Calculated properties

DFT (PBE) predicts that the (100) surface of rutile VO2 (P42/mnm) (6.9 Å film) has a mean distance to the nearest neighbour of 1.842 Å, a distance between the film's outermost nuclei of 6.540 Å and a shortest distance between two atoms of 1.788 Å.
DFT (PBE) predicts that the (001) surface of Ag2Ni3Sn2 (C2/m) (5.1 Å film) has a density of states within about 0.2 eV of the Fermi level of 0.924 states/eV per atom.